one adsorbed W atom on an Ag(110) substrate
functional: r2SCAN+rVV10
remark: the adatom is metastable, as it's lower once it enters or rearranges the surface
d_min(adatom–Ag) at the lowest-energy adsorption site: 2.74 Å
adatom z coordinate at its ground-state site, with the clean surface's topmost atom at z = 0: 1.27 Å
Bader charge in the ground-state adsorption site: 0.30 e
adatom spin moment magnitude (Hirshfeld) at the preferred adsorption site: 3.93 μ_B

a single Cu adatom on two layers of pseudomorphic Ag on Ru(0001)
functional: r2SCAN+rVV10
remark: the added element's arrangement is assumed
distance to the closest Ag atom at the transition state for the easiest surface hop: 2.52 Å
z_TS − z_top(clean) for the lowest-barrier hop: 1.93 Å
Bader charge in the transition state (TS) of the easiest hop: 0.10 e
unsigned Hirshfeld spin moment of the adatom in the transition state for the easiest hop: 0.00 μ_B